Simulation summary

Task: estimate the r2SCAN+rVV10 result for a free-standing (112) film of 8 cation layers cut from tetragonal (P42/nmc) ZrO2 (indexed on a 3.6 × 3.6 × 5.2 Å cell, bare) (remark: the same calculation in HSE06 missed its lab check; it may have no barrier to the lower form; only metastable; the k-mesh can miss a band edge).
Answer: ionisation energy (from the bulk band edge, mean of both faces) 7.09 eV

Q: What does r2SCAN+rVV10 give for a slab model of the orthorhombic Pca21 ZrO2 (100) surface (free-standing, 6 cation layers) (polar axis c, bare 1×2 supercell (51 Å²), 1 Al_Zr and 1 F_O in the second cation layer) (remark: not checked against measurements; the k-mesh can miss a band edge)?
A: The ionisation energy (face near the dopants) is 7.92 eV, the ionisation energy (far face) is 7.58 eV, the electron affinity (face near the dopants) is 3.91 eV, the electron affinity (far face) is 3.57 eV and the calculated band gap (counting any surface states) is 4.01 eV.

Q: What does r2SCAN+rVV10 give for a free-standing Hf0.5Zr0.5O2 slab (parent phase: tetragonal P42/nmc, orientation: (100), cation layers: 8) (indexed with a = 3.6 Å, b = 3.6 Å, c = 5.2 Å, alternating Hf/Zr layers, coverage of 1 HCl per 37 Å² surface cell on each side) (remark: not checked against measurements; sensitive to the arrangement of H; the k-mesh can miss a band edge)?
A: The ionisation energy (mean of both faces) is 8.02 eV, the electron affinity (mean of both faces) is 3.46 eV and the calculated band gap (counting any surface states) is 4.55 eV.

Q: What does one-shot HSE06 on r2SCAN+rVV10 orbitals and geometries give for a free-standing (101) film of 6 cation layers cut from tetragonal (P42/nmc) HfO2 (indexed on a 3.6 × 3.6 × 5.2 Å cell, with 2 H2O taken up on each face, doped with 2 Y for Hf and 1 O vacancy per 45 Å² cell, dopants in the second cation layer at the face with the lower vacuum level before doping) (remark: not checked against measurements; sensitive to the arrangement of H; the k-mesh can miss a band edge)?
A: The ionisation energy (face with the higher vacuum level before doping) is 7.72 eV, the ionisation energy (face with the lower vacuum level before doping) is 6.34 eV, the electron affinity (face with the higher vacuum level before doping) is 2.45 eV, the electron affinity (face with the lower vacuum level before doping) is 1.08 eV and the calculated band gap (counting any surface states) is 5.26 eV.

Task: estimate the HSE06 on r2SCAN+rVV10 geometries result for a free-standing HfO2 slab (parent phase: tetragonal P42/nmc, orientation: (110), cation layers: 6) (planes indexed using lattice constants 3.6, 3.6, 5.2 Å, after adsorption of 2 NH3 on each face of the 26 Å² cell) (remark: this method missed its lab check; it may have no barrier to the lower form; sensitive to the arrangement of H; only metastable; the k-mesh can miss a band edge).
Answer: ionisation energy (from the bulk band edge, mean of both faces) 6.20 eV

Task: estimate the one-shot HSE06 on r2SCAN+rVV10 orbitals and geometries result for a free-standing Hf0.5Zr0.5O2 slab (parent phase: tetragonal P42/nmc, orientation: (101), cation layers: 6) (indexed on a 3.6 × 3.6 × 5.2 Å cell, Hf and Zr in alternate planes, with 2 H2O taken up on each face, doped with 1 Ge for Hf per 45 Å² cell, dopants in the second cation layer at the face with the higher vacuum level before doping) (remark: not checked against measurements; sensitive to the arrangement of H; the k-mesh can miss a band edge).
Answer: ionisation energy (face with the higher vacuum level before doping) 7.86 eV, ionisation energy (face with the lower vacuum level before doping) 7.61 eV, electron affinity (face with the higher vacuum level before doping) 1.91 eV, electron affinity (face with the lower vacuum level before doping) 1.66 eV and calculated band gap (counting any surface states) 5.95 eV

Q: What does one-shot HSE06 on r2SCAN+rVV10 orbitals and geometries give for an unsupported (-111) nanosheet comprising 6 cationic layers of m-Hf0.5Zr0.5O2 (P21/c) (Hf and Zr in alternate planes, 2×1 cell, bare, doped with 2 Y for Hf and 1 O vacancy per 88 Å² cell, dopants in the second cation layer) (remark: not checked against measurements; includes a move of the O vacancy to the surface; the k-mesh can miss a band edge)?
A: The ionisation energy (face near the dopants) is 7.25 eV, the ionisation energy (far face) is 7.58 eV, the electron affinity (face near the dopants) is 2.08 eV, the electron affinity (far face) is 2.41 eV and the calculated band gap (counting any surface states) is 5.17 eV.